DFT results

When Cu2Pb3Se3Te2 (R-3m) is calculated with r2SCAN, the volume per atom is 25.6 A^3/atom. We ran PET-MAD-S 1.6 (machine-learned potential) on ZrTi2MoN4 (R3m) ((0001) plane strained biaxially by -0.5%) and found that its volume per atom is 10.2 A^3/atom.